First-principles data

DFT (LDA) gives rutile titanium dioxide (P4<sub>2</sub>/mnm) (remark: doubtful: it includes the strain energy of another functional's geometry) an energy difference ΔE with respect to the C2/m phase of 3.16 meV/atom.

WC gives cubic CuAl<sub>3</sub> (Pm-3m) (remark: doubtful: it includes the strain energy of another functional's geometry) an energy difference ΔE with respect to the C2/m phase of 12.88 meV/atom.

MACE-MPA-0 (machine-learned potential) gives CoGe (F-43m) an energy difference ΔE with respect to the C2/m phase of 701.0 meV/atom.

SCAN predicts that tetragonal ordered Hf<sub>0.5</sub>Zr<sub>0.5</sub>O<sub>2</sub> (I4<sub>1</sub>/a) (remark: doubtful: it includes the strain energy of another functional's geometry) has an energy difference ΔE with respect to the C2/m phase of -8.63 meV/atom.